DFT results

## Zr3HfS8 in R-3m
DFT (LDA) results
remark: without LO-TO splitting
highest optical phonon frequency at Γ: 334 1/cm

## Sn4Cu2Ni in R-3m
DFT (PBEsol) results
remark: without LO-TO splitting
highest optical phonon frequency at Γ: 229 1/cm

## In8Sr in I4/mmm
PET-OMAD-S (machine-learned potential) results
remark: doubtful: it relaxed to a cell whose proportions differ from the given one's by over 8%; without LO-TO splitting
highest optical phonon frequency at Γ: 112 1/cm

## ZnCd4S3Se2 in Cm
Stillinger-Weber (force field) results
remark: without LO-TO splitting
highest optical phonon frequency at Γ: 420 1/cm

## MoV3 in Immm
MACE-MPA-0 (machine-learned potential) results
remark: without LO-TO splitting
highest optical phonon frequency at Γ: 278 1/cm

## Cd3Hg2S2Te3 in Cm
Stillinger-Weber (force field) results
remark: without LO-TO splitting
highest optical phonon frequency at Γ: 344 1/cm

## Ga2Co4Mn2C in I4/mmm
PET-OMat-S (machine-learned potential) results
remark: without LO-TO splitting
highest optical phonon frequency at Γ: 659 1/cm

## Ga4Ti2La in I4/mmm
DFT (PBEsol) results
remark: without LO-TO splitting
highest optical phonon frequency at Γ: 263 1/cm

## HgCaBr2 in R-3m
DFT (PBEsol) results
remark: without LO-TO splitting
highest optical phonon frequency at Γ: 234 1/cm

## Al4Co5W in P4/mmm
DFT (PBEsol) results
remark: without LO-TO splitting
highest optical phonon frequency at Γ: 411 1/cm

## Zn2CoSc3 in P4/mmm
DFT (r2SCAN) results
remark: without LO-TO splitting
highest optical phonon frequency at Γ: 265 1/cm

## Ga2PdRu in P4/mmm
DFT (PBEsol) results
remark: without LO-TO splitting
highest optical phonon frequency at Γ: 235 1/cm